Simulation summary

r²SCAN predicts that Au1 Mn1 Sn2 [P-3m1, #164] has a formation energy of -0.11 eV/atom. r²SCAN gives I2 K1 Tl1 [Cmm2, #35] a formation energy of -1.19 eV/atom. r2SCAN+rVV10 gives Ba10 Br1 Cl4 N5 [R-3m, #166] a formation energy of -1.63 eV/atom. r2SCAN+D4 predicts that Al1 Cl4 Hg3 [P-1, #2] has a formation energy of -1.11 eV/atom.